{"compound": "pyridine adsorbed on Si(100)-(2×1), with one F on each dimer atom", "system": "adsorbed without dissociation, 0.85/nm²", "method": "rev-vdW-DF2//r²SCAN+rVV10", "remark": "not checked against measurements; at best metastable, as a reacted form is lower in r2SCAN+rVV10", "adsorption energy (negative if bound) [eV]": -0.61}
{"compound": "a-InGaZnO4 (cooling rate 3 K/ps)", "system": "O atom (bonded to 1 In, 1 Ga and 1 Zn at 1.83 to 2.12 Å), melt-quench model no. 2, without defects", "method": "HSE06 on r²SCAN geometries", "remark": "such values missed their lab check; a learned potential made the glass", "¹⁷O NMR quadrupolar coupling parameter C_Q [MHz]": 3.65}
{"compound": "Si0.5Ge0.5(100)-(2×1), with one H on each dimer atom", "system": "etch step (*Ge)2(*GeH)SiH + F2(g) → (*Ge)2SiHF + *GeHF (F2 breaking the Si-Ge dimer bond), at a site where one Si atom starts bonded to H at 1.49, Ge at 2.38, Ge at 2.39, Ge at 2.44 Å, 1.22 nm² cell", "method": "HSE06-D3(BJ)//r²SCAN+rVV10", "remark": "not checked against measurements; one random arrangement of the alloy", "reaction energy from the separated reactants to the product [eV]": -6.90, "E_rxn at the lowest-energy site found, separated reactants → product [eV]": -7.05}
{"compound": "H2S on beta-Si3N4 (10-10) having 4.5 NH2/nm² plus 4.5 NH/nm²", "system": "adsorbed without dissociation, 0.76/nm²", "method": "r²SCAN+rVV10", "shortest H···N hydrogen-bond distance (adsorbate S-H donor) [angstrom]": 1.99, "largest-magnitude change in S-H bond length on adsorption (signed) [angstrom]": 0.029}
{"compound": "amorphous InGaZnO_x (In/Ga/Zn molar ratio 1/3/6)", "system": "O atom (bonded to 1 Ga and 2 Zn; 1.73 Å from the defect) at interstitial H (charge +1; as a hydroxyl; nearest metals Zn at 2.4 Å, Zn at 2.5 Å, Zn at 2.7 Å, Ga at 2.9 Å and In at 2.9 Å)", "method": "r2SCAN meta-GGA", "remark": "such values missed their lab check; a learned potential made the glass", "¹⁷O NMR quadrupolar coupling parameter C_Q [MHz]": -4.08, "EFG tensor asymmetry": 0.32}
{"compound": "α-quartz SiO2", "space_group": "P3221, No. 154", "system": "K interstitial defect, total magnetic moment 1 μB for q = 0 and 0 μB for q = -1, metastable configuration at q = -1", "method": "r2SCAN meta-GGA", "remark": "one charge is never the lowest (negative U); from an extrapolated curve; such barriers missed their lab check, and real ones can be far lower", "electron capture barrier from Marcus theory (initial charge state 0) [eV]": 0.21}
{"compound": "bare Ru(0001)", "system": "surface Ru atom (bonded to 9 Ru, and to N of the adsorbate; 0.1 Å above the adsorbate-free surface's top heavy atom) beside intact adsorbed NEt3, coverage 0.99 per nm²", "method": "r²SCAN ΔSCF on r²SCAN+rVV10 geometries", "remark": "its lab check passed, but had no case like this", "Ru 3d5/2 core-electron binding energy (CEBE) from EF on a scale anchored to one measured line [eV]": 279.75, "Ru 3d5/2 relative binding energy (substrate line set to zero) [eV]": -0.24, "initial-state component of the Ru 3d5/2 binding energy shift with respect to the substrate line [eV]": -0.19, "Ru 3d5/2 XPS shift due to final-state effects, measured from the substrate's own peak [eV]": -0.05}
{"compound": "H at the Σ13 (320)[001] symmetric tilt grain boundary in fcc Cu", "system": "interstitial, 4.34 solute atoms per nm²", "method": "r2SCAN meta-GGA", "minimum H-Cu distance [angstrom]": 1.80, "H solute Bader net charge [e]": -0.29, "extra boundary-normal displacement of the grains compared with the clean boundary (positive = expansion) [angstrom]": 0.07}
{"compound": "amorphous HfO2 with 6.7 OH/nm²", "system": "reaction [C4H9S]* + HfCp2Me2 → Me* + [C4H9S]Hf(C5H5)2Me (HfCp2Me2 = bis(cyclopentadienyl)dimethylhafnium) at a full inhibitor layer of butanethiol (bound by BuSH + OH* → C4H9S* + H2O; 3.3 per nm²), less one molecule per cell,, 1.19 nm² supercell", "method": "rev-vdW-DF2//r²SCAN+rVV10", "remark": "not checked against measurements; an unconfirmed saddle; one patch of a glass that a learned potential made", "apparent activation energy relative to the separated reactants [eV]": 0.52, "barrier height measured from the adsorbed state [eV]": 1.26}
{"compound": "rutile GeO2", "system": "Zn-for-Ge substitution", "method": "HSE06 hybrid DFT", "remark": "the host's gap may be too narrow", "charge-state transition level (2−/−) referenced to the VBM [eV]": 1.03, "charge-state transition level (2−/−) under the CBM [eV]": 2.78}
{"compound": "one N atom replacing one O atom in amorphous In-Ga-Zn oxide (In:Ga:Zn atomic ratio 1:1:2)", "system": "O site, defect-free cell: d(O–In) = 2.04, 2.17 Å, d(O–Zn) = 2.07, 2.10 Å", "method": "HSE06 (relaxed in HSE06)", "remark": "a learned potential made the glass; not checked against measurements, and a related check on crystals missed; one site in one model", "effective correlation energy U_eff [eV]": -0.41}
{"compound": "amorphous In-Zn-O with In:Zn = 1:3", "system": "In atom (bonded to 5 O and 1 H; to 6 O without the defect; 1.84 Å from the defect) at an O vacancy holding two H (charge 0; as two H on metals; the missing O was bonded to 2 In and 2 Zn; nearest metals Zn at 1.9 Å, Zn at 2.3 Å, In at 2.4 Å, In at 2.6 Å and Zn at 2.7 Å)", "method": "r2SCAN meta-GGA", "remark": "not checked against measurements; a learned potential made the glass; includes a lasting rearrangement of the glass; with the core hole its sign may differ", "In 1s BE shift (initial state only) vs. mean In BE of the defect-free film [eV]": -0.48, "initial-state contribution to the In 1s binding energy shift, referenced to the same atom with no defect present [eV]": -0.09}
{"compound": "Ba-doped Pbcn HfO2 (3.12 cat.% Ba) with compensating O vacancies on 1.56% of O sites", "system": "εxx = εyy = 0% referred to the polar phase's (001) plane, this phase's own lowest-energy orientation, one SQS realization, Hf31BaO63", "method": "r²SCAN+rVV10", "remark": "not checked against measurements", "smallest pseudocubic lattice constant [angstrom]": 5.019, "second-longest pseudocubic lattice parameter [angstrom]": 5.253, "longest edge of the pseudocubic cell [angstrom]": 5.607}
{"compound": "clean alpha-Al2O3 (0001)", "system": "ordered monolayer of the thiol C10H5F17S (R-SH → RS* + H*, R = 1H,1H,2H,2H-perfluorodecyl, H* on a surface anion)", "method": "rev-vdW-DF2", "remark": "this kind of calculation missed its lab check; at one density or more, a surface atom has sunk, which raises the work function, and another form may be as low", "energetically most favorable coverage on a per-molecule basis (out of 2.04, 2.56 and 3.41) [molecules/nm²]": 2.04}
{"compound": "Nb(110) with a terrace F density of 0.8 per nm²", "system": "etch step *NbO + *F → NbOF(g) (the Nb is an adatom, and takes F from the terrace), 1.23 nm² surface cell", "method": "RPBE//r²SCAN+rVV10", "remark": "not checked against measurements; its electronic state is in doubt", "reaction energy excluding product desorption [eV]": 0.05, "ΔE_reaction (product adsorbed, most stable form found) [eV]": -0.36}
{"compound": "single gas-phase pair of neutral Ru and Cs atoms", "system": "lowest-energy state found, with respect to the isolated atoms", "method": "scalar-relativistic CCSD(T)", "remark": "not checked against measurements", "interatomic potential at 1.4 Å [eV]": 47.17, "interatomic potential at 1.5 Å [eV]": 30.03, "interatomic potential at 1.6 Å [eV]": 18.61, "interatomic potential at 1.8 Å [eV]": 6.306, "interatomic potential at 2 Å [eV]": 1.401, "interatomic potential at 2.2 Å [eV]": -0.291}
{"compound": "gas-phase dissociation SiCl2(NEtMe) → SiCl2 + NEtMe", "method": "ωB97M-V//ωB97X-D3(BJ)", "remark": "not checked against measurements", "bond dissociation energy D_0 [eV]": 2.09}
{"compound": "B4C", "space_group": "Cm", "system": "P on C's site, on the 2a site with 6 B neighbours at a mean 1.74 Å", "method": "HSE06 hybrid DFT", "remark": "this method missed its lab check", "highest stable defect charge state [e]": 1, "lowest stable defect charge state [e]": -1}
{"compound": "Rh80Al20 (amorphous)", "system": "melt-quenched, frozen ions", "method": "LDA + Kubo-Greenwood on PBEsol geometries", "remark": "the same calculation in r2SCAN missed its lab check on glasses; one sample is partly crystalline; a learned potential made the glass", "zero-temperature resistivity [μΩ cm]": 94.1}
{"compound": "NiSi", "space_group": "Pnma, No. 62", "system": "randomly distributed B_Si substitutional defects, Si-site fraction 24%, overall site fraction 12.0/100, no phonons, direction-averaged", "method": "LDA + Kubo-Greenwood on PBEsol geometries", "remark": "not checked against measurements; the extrapolation to zero broadening is over 20% unsure; a cell changed shape, which a film might not allow", "ρ0 [μΩ cm]": 25.8, "specific residual resistivity of the defects ρ0/c [μΩ cm per % of sites]": 2.2}
{"compound": "gas-phase reaction Mo(OiPr)6 → MoH(OiPr)5 + Me2CO", "method": "transition-state theory on ωB97M-V//PBE0-D3(BJ)", "remark": "not checked against measurements", "log10(k∞/s⁻¹) at 200 °C": -6.1, "log10(k∞/s⁻¹) at 300 °C": -2.8, "log10(k∞/s⁻¹) at 400 °C": -0.4}
{"compound": "clean TiN(100)", "system": "reaction MoCl5 → MoCl4* + Cl* at a full inhibitor layer of hexafluoroacetylacetone (enol) (bound by Hhfac → C5HO2F6* + ½ H2; 2.8 per nm²), 1.78 nm² supercell", "method": "r²SCAN+rVV10", "remark": "not checked against measurements; an unconfirmed saddle; the adsorbed precursor is ionized, so this holds only at about one per cell", "barrier height measured from the adsorbed state [eV]": 0.81}
{"compound": "clean Si0.75Ge0.25(001)-2×1", "system": "band of the bend of SiH bonded to Ge and two Si (2 modes per cell) at the reacting site after the step GeH4(g) → GeH3* + H* (at the two atoms of one dimer (bare Si and bare Si)), cell area 2.4 nm²", "method": "GGA-PBEsol", "remark": "not checked against measurements; the product may have lower forms; rough, from few k-points", "IIR per cell (in-plane, x + y) [km/mol]": 540}
{"compound": "gaseous TaFCl4⁺", "system": "doublet, cation of: tetrachlorofluorotantalum", "method": "ωB97X-D3(BJ)", "Ta–F distance [angstrom]": 1.826, "minimum Ta–Cl distance between central atom and ligand [angstrom]": 2.203, "longest Ta–Cl distance from the central atom to a ligand [angstrom]": 2.411, "narrowest Cl–Ta–Cl angle [°]": 64, "widest angle at tantalum between two Ta–Cl bonds [°]": 125, "Cl-Ta-F bond angle (min.) [°]": 86}